First-principles data

At the PBE+D3(BJ) level, the Ga_Sn defect in SnPtTe4 [P2/m, monoclinic] (substituted fraction x = 1/4) shows a N(E) within ~0.4 eV of E_F of 0.378 states/eV per atom. At the DFT-PBEsol level, melonite (nickel ditelluride) shows a cell length a of 3.828 angstrom, a cell length c of 5.149 angstrom, a mass per unit volume of 7.979 g/cm³, a mean nearest-neighbour distance of 2.564 angstrom and a minimum interatomic distance of 2.564 angstrom. Measurements on it find a = 3.86, c = 5.28 Å (C6) and a density of 7.52 g/cm³ (CdI2 type, X-ray density, second preparation, X-ray powder diffraction). According to PET-MAD-S 1.6+D3(BJ) (machine-learned potential), InGa5N6 [P31m, trigonal] has an energy of mixing ΔE_mix (reference states: InN and GaN, both in space group P63mc) of 16.39 meV per atom. According to DFT-r2SCAN, the (010) facet of HfTiCSi [Pmc21, orthorhombic] (9.6 Å slab) has a calculated bandgap energy of 0.00 eV. At the DFT-r2SCAN level, a neutral Mg vacancy (site 1 of 2) in MgZn2O3 [Cm] (36-atom cell, from the pure elements) shows an energy of formation of 8.86 eV. At the DFT-PBEsol level, Al substituting for Si in willemite-II Si3N4 [I-43d] (8.33% Al) shows a cell length a of 6.487 angstrom, a mean dopant-site bond length (CN = 4) of 1.859 angstrom and a relative change in mean atomic volume of 1.515 %. According to PBEsol+D3(BJ), Zn2InAl2GaO8 [Cm, monoclinic] (remark: doubtful: it includes the strain energy of another functional's geometry) has a formation energy per atom of -2.11 eV per atom. According to PBE0@PBE, the V_Se[0] defect in a sheet of CdSbSe3 (30-atom supercell) (remark: doubtful) has an E_vac − E_VBM of 6.53 eV. According to MACE-MPA-0 (machine-learned potential), the V_O[0] defect in sodium antimonite [C2/c, monoclinic] (supercell size: 32 atoms, reference: pure elements) has an energy of formation of 4.13 eV. According to optB88-vdW, HfPt2S5Te [Cm, monoclinic] (remark: doubtful) has a N(E) within ~0.4 eV of E_F of 0.186 states/eV per atom. According to MACE-MPA-0+D3(BJ) (machine-learned potential), ScIn3Ga2Al2O12 [R3] has an elastic stiffness constant C44 of 79.37 GPa, a maximum phonon frequency at Γ (simulation cell) of 667.0 cm^-1, an energy of mixing ΔE_mix (reference states: In2GaAlO6 and Sc2GaAlO6, both in space group R3) of 5.023 meV per atom, a ν_VRH of 0.287, a longitudinal wave speed c_L in a polycrystal of 6.876 km/s and a polycrystalline transverse sound velocity of 3.757 km/s. At the DFT-r2SCAN level, the (100) facet of K2PbPCl [Cmmm, orthorhombic] (13.1 Å slab) shows a mean nearest-neighbour distance of 2.996 angstrom, a height difference between the highest and lowest nuclei in the film of 11.94 angstrom and a minimum interatomic distance of 2.592 angstrom. At the DFT-PBEsol level, the (001) facet of Zn2Al3 [C2/m, monoclinic] (6.0 Å slab) shows a N(E) within ~0.2 eV of E_F of 0.420 states/eV per atom. According to MACE-MPA-0+D3(BJ) (machine-learned potential), a 2D sheet of Sn3ZnO4 [Amm2, orthorhombic] (1L) has a formation energy per atom of -1.27 eV per atom. According to DFT-r2SCAN, CdAgAsO4 [Cmcm, orthorhombic] has a hole eff. mass (directional harmonic avg.) of 1.732 m_0. At the PW91 level, the Si_As defect in paradamite (HZn2AsO5) (substituted fraction x = 1/4) shows a maximum local spin moment of 0.174 μ_B.